Calculated properties

Task: estimate the HSE06 on r²SCAN geometries result for an O atom (bonded to 1 In and 3 Zn; 3.37 Å from the defect) at interstitial H (charge -1; as H on metal; nearest metals Zn at 1.7 Å, Ga at 1.7 Å, Zn at 2.9 Å, Zn at 3.0 Å and In at 3.3 Å) in amorphous In-Ga-Zn oxide (In:Ga:Zn = 1:1:2) (remark: such values missed their lab check; a learned potential made the glass; usually not the lowest form at this charge; includes a lasting rearrangement of the glass; the sign means little, as η is near 1).
Answer: oxygen-17 quadrupolar coupling C_Q 2.08 MHz